With HISS, we obtain for Be on Al's site in α-Al2O3 [R-3c] (net spin 2 μB at charge +1 and 1 μB at charge 0) (remark: such values missed their lab check) an emission width at 0 K (electron capture at charge +1) of 0.80 eV.
Calculations on Fe_Ti in anatase titanium dioxide (μ_tot(q = 0) = 4 μB, μ_tot(q = -1) = 5 μB) with DD-r2SCAN (remark: such values missed their lab check) yield an emission width at 0 K (electron capture at charge 0) of 0.62 eV.
Calculations on the W_Hf–Hᵢ complex in HZO [No. 7] (μ_tot(q = +3) = 0 μB, μ_tot(q = +2) = 1 μB) with DD-r2SCAN (remark: the pair isn't bound at some charges; the host also self-traps holes; such values missed their lab check) yield an emission width at 0 K (hole capture at charge +2) of 0.53 eV.
With HSE06, we obtain for V_O in magnesium oxide (μ_tot(q = +1) = 1 μB, μ_tot(q = 0) = 0 μB) (remark: such values missed their lab check) an emission width at 0 K (electron capture at charge +1) of 0.68 eV and an emission width at 0 K (hole capture at charge 0) of 0.70 eV.
With r2SCAN, we obtain for Pᵢ in indium phosphide (μ_tot(q = 0) = 1 μB, μ_tot(q = -1) = 0 μB) (remark: one charge would lose its carrier to a band; such values missed their lab check) an emission width at 0 K (hole capture at charge -1) of 0.12 eV.
Calculations on Os on Ge's site in rutile GeO2 [P42/mnm] (net spin 0 μB at charge +2 and 1 μB at charge +1) with DD-r2SCAN (remark: a lower electronic state was found; such values missed their lab check) yield an emission width at 0 K (electron capture at charge +2) of 0.60 eV.
With DD-r2SCAN, we obtain for a vanadium dopant on a Ga site in beta-gallium oxide [No. 12] (Ga sublattice position coordinated by 4 O atoms, mean separation 1.84 Å, total spin magnetization 0 μB (charge state +2), 1 μB (charge state +1), metastable state of the +1 defect) (remark: such values missed their lab check) an emission width at 0 K (electron capture at charge +2) of 0.65 eV.
Calculations on vanadium (V, which isn't a vacancy) on Si's site next to a vacancy of C in 4H-SiC [P63mc] (on the hexagonal site of C and the quasi-cubic site of Si, net spin 1 μB at charge +2 and 2 μB at charge +1, in a metastable form at charge +1) with r2SCAN (remark: such values missed their lab check) yield an emission width at 0 K (electron capture at charge +2) of 0.36 eV.